Computed values

| formula | symmetry | theory | result |
|---|---|---|---|
| IrCo3Sb4TeSe3 | R3 | PBEsol | second-order elastic constant C33 209.4 GPa; second-order elastic constant C44 93.47 GPa; frequency of the highest optical mode at Γ in the computed cell 275.5 1/cm; energy of mixing ΔE_mix (reference states: Ir4Sb4TeSe3 and Co4Sb4TeSe3, both in space group R3) -2.281 meV atom⁻¹; ν (Hill average) 0.228; polycrystalline longitudinal sound velocity 5.093 km s⁻¹ |
| AlB2 | P6/mmm | LDA | second-order elastic constant C33 426.1 GPa; ν (Hill average) 0.205; polycrystalline longitudinal sound velocity 11.04 km s⁻¹; polycrystalline shear wave velocity 6.728 km s⁻¹; Debye temperature ΘD from the average sound velocity 1093 K |